Compound  Case  Method  Remark  Result
1L-WSe2 in contact with TaC(100)  -  r2SCAN+rVV10  -  work of separation without relaxation 0.574 J m⁻²; monolayer–substrate separation 3.158 Å; WF of the contact 3.633 eV; vacuum level (VL) shift due to the added sheet 0.205 eV
ZrOS(110)/GaAs(110) interface  -  r2SCAN+rVV10  -  work of interfacial separation 1.22 J m⁻²; shortest interfacial contact distance 2.42 Å; interface dipole potential step ΔV -0.16 eV
Pm-3m FeCo(110) on R-3m BaGeF6(01-12)  -  r2SCAN+rVV10 with HSE06 band edges  this method failed a lab check: a barrier's change between two metals on one substrate  n-type Schottky barrier height 1.96 eV; p-type Schottky barrier height 6.59 eV
CuAlS2(101)/Ca2SiO4(010) heterostructure  -  r2SCAN+rVV10 with HSE06 band edges  -  valence band offset Ev(CuAlS2) − Ev(Ca2SiO4) 2.95 eV; conduction band offset Ec(CuAlS2) − Ec(Ca2SiO4) 0.15 eV
Pm-3m PbTiO3(100) on R-3m SmSI(0001)  -  r2SCAN+rVV10  -  work of interfacial separation 0.25 J m⁻²; shortest interfacial contact distance 3.38 Å; interface dipole potential step ΔV -0.15 eV
BeS(110)/SrTiO3(110) interface  -  r2SCAN+rVV10  -  work of interfacial separation 1.11 J m⁻²; shortest interfacial contact distance 1.53 Å; interface dipole potential step ΔV 1.24 eV
Hg0.5625Cd0.3125Mg0.125Te/CdTe on CdTe(110)  -  HSE06 + spin-orbit coupling  -  conduction band offset Ec(CdTe) − Ec(Hg0.5625Cd0.3125Mg0.125Te) 0.561 eV; valence band offset Ev(Hg0.5625Cd0.3125Mg0.125Te) − Ev(CdTe) 0.199 eV; computed Eg(Hg0.5625Cd0.3125Mg0.125Te) 0.507 eV; computed Eg(CdTe) 1.266 eV
BeO(11-20)/InAs(110) interface  -  r2SCAN+rVV10  -  work of interfacial separation 0.22 J m⁻²; shortest interfacial contact distance 2.83 Å; interface dipole potential step ΔV 0.04 eV
Mg in place of Ga at the interface of TiN(111) on GaN(10-10)  0.76×10¹⁴ per cm²  DFT (r2SCAN)  the reference site may not be converged; an idealized interface; this method failed its lab check on Si and Ge  segregation energy from bulk GaN -1.19 eV
Ti3AlC2/AlGaN2(000-1) Schottky junction  -  DFT (r2SCAN)  -  interface energy -2.17 J m⁻²
1L-MoS2/a-Al0.8Ca0.2O1.02N0.25 interface  -  r2SCAN with hybrid band edges  a learned potential made the glass; this method failed its lab check  conduction-band offset ΔEc (barrier for electrons) 2.554 eV; valence-band offset ΔEv (barrier for holes) 1.006 eV
TiRu/Ge(001) Schottky junction  -  r2SCAN with HSE06 band edges  this method failed its lab check  n-type Schottky barrier height 0.55 eV; p-type Schottky barrier height 0.10 eV